First-principles data

Task: estimate the r2SCAN + spin-orbit coupling result for SrCdGe (space group #62) (r2SCAN structure, axes b < a < c) (remark: its Fermi surface is small, so slight doping could change this greatly).
Answer: ballistic-limit conductance per cross-sectional area, current crossing the (111) plane 0.0442 ×10¹⁵ S/m²

Task: estimate the r2SCAN+rVV10//rev-vdW-DF2 result for Mo(321) with adsorbed cyclo-C(CHCH2)CHCHCHCHCH (remark: the same calculation in rev-vdW-DF2 missed its lab check).
Answer: chemisorption or physisorption energy (negative if bound) -4.44 eV and formation energy w.r.t. CH4(g) + H2(g) 5.68 eV

Task: estimate the transition-state theory on optB88-vdW//r2SCAN+rVV10 result for the reaction Ta(NMe2)5 → Ta(NMe2)4* + NMe2* (Ta(NMe2)5 = pentakis(dimethylamido)tantalum) at a full inhibitor layer of (dimethylamino)trimethylsilane (bound by SiMe3(NMe2) → SiC5H14N* + ½ H2; 2.0 per nm²) on bare W(110) (1.48 nm² cell, gas at 10 Pa) (remark: not checked against measurements; the inhibitors move aside, over an unknown barrier; with estimated vibrations).
Answer: kB T² d ln k/dT for the reaction from the adsorbed state at 250 °C 2.71 eV, log10 of the surface reaction rate constant relative to the adsorbed state, k in s⁻¹, T = 250 °C -16.5 and log10 of the reaction probability per surface collision at 250 °C -29.1

Task: estimate the LAK ΔSCF on r2SCAN geometries result for an In atom (with a share of the trapped electrons; neighbours O at 2.11, 2.13 and 2.21 Å; nearest metal In at 2.93 Å; 2.74 Å from the defect) at interstitial H (charge -1; as a hydroxyl; nearest metals Ga at 2.5 Å, Ga at 2.6 Å, In at 2.7 Å, In at 2.7 Å and In at 2.8 Å) in amorphous In-Ga-Zn oxide (In:Ga:Zn = 2:1:1) (remark: not checked against measurements; a learned potential made the glass; metals trap two of the electrons, and in HSE06 such forms are almost never as stable as charge +1; includes a lasting rearrangement of the glass; without the cell's charged background, about 0.2 eV higher per unit of positive charge).
Answer: In 3d BE shift vs. mean In BE of the defect-free film -0.13 eV

Q: What does optB88-vdW//rev-vdW-DF2 give for CH3(a) → CH2(a) + H(a) on Al3Sc(111)-Al/Sc (remark: the same calculation in rev-vdW-DF2 missed its lab check)?
A: The transition-state energy relative to the adsorbed reactant is 1.04 eV.

Q: What does r2SCAN-D4//PBE0-D3(BJ) give for the gas-phase reaction [MoI4]2 → 2 MoI4 (remark: not checked against measurements; a ground state's spin is unsure)?
A: The enthalpy of dissociation at 298 K is 23.8 kJ mol⁻¹.

Task: estimate the PBEsol on r2SCAN geometries result for the Si interstitial in Ti2AlN (space group #194) (remark: not checked against measurements).
Answer: solution energy of Si relative to bulk Si 1.36 eV

Q: What does HSE06 (relaxed in HSE06) give for H_i in amorphous InGaZnO4 generated with a cooling rate of 270 K/ps (168-atom sample no. 6) (remark: a learned potential made the glass; the activation energy is too high, to judge by measurements)?
A: The long-range migration enthalpy Em from the ground-state site, q = +1 is 1.39 eV.

Task: estimate the transition-state theory on rev-vdW-DF2//r2SCAN+rVV10 result for the reaction O-[C3H9Si]* + Ru(EtCp)2 → O-Ru(EtCp)* + [C3H9Si]EtCp (Ru(EtCp)2 = bis(ethylcyclopentadienyl)ruthenium) at a full inhibitor layer of (dimethylamino)trimethylsilane (bound by SiMe3(NMe2) + H* → SiC3H9* + C2H7N; 2.7 per nm²), less one molecule per cell, on a-Al2O3 with an OH site density of 7.2 sites/nm² (1.11 nm² cell, gas at 10 Pa) (remark: not checked against measurements; one patch of a glass that a learned potential made; the slab has a lower form; with estimated vibrations).
Answer: log10 of the net turnover frequency in s⁻¹ at 150 °C, neglecting competing reactions -36.0, log10 of the net turnover frequency in s⁻¹ at 250 °C, neglecting competing reactions -29.3 and log10 of the net turnover frequency in s⁻¹ at 350 °C, neglecting competing reactions -24.9

Task: estimate the DD-r2SCAN result for a vacancy of Si in Si2N2O (space group Cmc21) (net spin 0 μB at charge 0 and 1 μB at charge -1, in a metastable form at charge -1) (remark: one charge is never the lowest (negative U)).
Answer: E(0/-) - E_VBM 3.88 eV and E_CBM - E(0/-) 4.17 eV

Task: estimate the PBEsol on HSE06 geometries result for an O monovacancy adjacent to a substitutional N impurity at the O site in β-gallia (space group #12) (charge 0, spin 1/2, on the O site with 3 Ga at a mean 1.91 Å and the O site with 4 Ga at a mean 2.01 Å, about Cs symmetry, nucleus: O with 4 Ga at 1.88 to 2.07 Å, 1.88 Å from the atom with the most spin) (remark: this charge is never the stable one).
Answer: isotropic ¹⁷O HFCC -39.4 MHz, axial component of the ¹⁷O hyperfine tensor, (A∥ − A_iso)/2 -6.31 MHz, oxygen-17 quadrupole coupling constant (QCC) -2.65 MHz and spin density integrated over the atom's Voronoi cell 0.042 electrons

Task: estimate the LAK on r2SCAN geometries result for a Ga atom (bonded to 4 O at 1.80 to 1.92 Å) (the higher in coupling of 2 such) in amorphous In-Ga-Zn oxide (In:Ga:Zn = 1:1:2) (defect-free, quenched sample 2) (remark: such values missed their lab check; a learned potential made the glass).
Answer: ⁷¹Ga quadrupolar coupling constant C_Q 23.7 MHz

Task: estimate the harmonic transition-state theory on r2SCAN+rVV10//rev-vdW-DF2 result for the elementary step SiH2I2* → SiHI2* + H* on the Si termination of tetragonal MoSi2(112) at 12.1 nm⁻² O precoverage (1.24 nm² cell) (remark: the same calculation in rev-vdW-DF2 missed its lab check on clean surfaces' barriers; the layer has a lower arrangement that the search missed; the surface itself rearranges; may include a further rebuilding of the surface).
Answer: log10 of the reactive sticking probability at 300 °C, assuming no blocking by the layer -7.7

Task: estimate the CCSD(T)//ωB97X-D3(BJ) result for the gas-phase dissociative ionization e⁻ + AlH3(C2H4) → AlH2(C2H4) + H⁺ + 2 e⁻ (remark: not checked against measurements).
Answer: thermodynamic threshold energy at 0 K 16.50 eV

Task: estimate the transition-state theory on RPBE//r2SCAN+rVV10 result for the reaction Cl* + H* → HCl(g) (recombinative desorption) at the two atoms of one dimer (Ge-Cl and Ge-H) on otherwise H-covered Si(001)-2×1, with its top three layers of Ge (2.36 nm² cell) (remark: r2SCAN+rVV10 missed its lab check on barriers; the products lie above the transition state).
Answer: log10[k(400 °C)/s⁻¹] 2.1, log10[k(600 °C)/s⁻¹] 4.6, log10[k(800 °C)/s⁻¹] 6.2 and log10[k(1000 °C)/s⁻¹] 7.3

Q: What does a collision-limit estimate on r2SCAN-D4//PBE0-D3(BJ) with Lindemann falloff give for the gas-phase reaction CH3NC(CH3)NCO → CH3C(N)NCO + CH3 (remark: not checked against measurements)?
A: The upper bound on the rate constant as log10(k/s⁻¹), 300 °C, 100 Pa N2 is -8.9.